Simulation summary

Within r2SCAN meta-GGA, Li21Pd16H21 (No. 47) is found to have a B0 of 36 GPa. Th4PdAu (I422) was studied in r2SCAN meta-GGA, where its B0 equals 86 GPa. ordered Mg0.75Zn0.25O (No. 8) was studied in r2SCAN meta-GGA, where its B0 equals 173 GPa. In4Se5 (No. 57) was studied in r²SCAN+rVV10, where its B0 equals 20 GPa. Mg24Zn4V3MoO32 (No. 123) was studied in r²SCAN+U, where its B0 equals 172 GPa. Within r2SCAN meta-GGA, Li6Cu4MgZn4Si5S20 (No. 82) is found to have a B0 of 62 GPa. Within r2SCAN meta-GGA, NaScHf2S6 (No. 162) is found to have a B0 of 31 GPa. Within r2SCAN meta-GGA, Sc7O3N4 (No. 160) is found to have a B0 of 158 GPa. YGa3Te6 (No. 163) was studied in r²SCAN+rVV10, where its B0 equals 13 GPa. LuPdSn (No. 216) was studied in r2SCAN meta-GGA, where its B0 equals 97 GPa. Ta3AsO10 (No. 1) was studied in r2SCAN meta-GGA, where its B0 equals 148 GPa. LuAcS3 (No. 62) was studied in r²SCAN+rVV10, where its B0 equals 78 GPa.